Simulation summary

1. InGa2Y2ScN6 (Amm2): PBEsol (remark: doubtful: the cell and its end members may not have kept one structure) energy of mixing from InGa2Sc3N6 and InGa2Y3N6 in the Amm2 structure -5.449 meV/atom
2. Y4P4TeSe3 (Cm): BLYP (remark: doubtful: it includes the strain energy of another functional's geometry) formation energy -1.28 eV per atom
3. Sc3S4 (Cmmm), Hf substituting for Sc (site 2 of 2), 1 in 12: PBEsol density of states within about 0.4 eV of the Fermi level 0.297 states/eV per atom
4. Y3Pd2Sn3 (P31m), cadmium dopant on a palladium site (Cd_Pd), 1/6 substitution: HSE06 (remark: doubtful: the cells may differ in a second way, such as a distortion that only some of them made, so their differences needn't come from the stated change) density of states within about 0.4 eV of the Fermi level 0.369 states/eV per atom